Simulation summary

F6 Li2 Zr1 in P-31m, no. 162, (10-10)-oriented surface, 12.9 Å thick layer | HISS | calculated smallest direct gap: 10.23 eV
FrSeO2F in P21/m | BEEF-vdW | calculated smallest direct gap: 4.015 eV